formula, method, remark, dissociation energy at 0 K [eV]
the gas-phase dissociation CHF2I⁺ → CF2I⁺ + H, ωB97M-V//ωB97X-D3(BJ), not checked against measurements, 2.36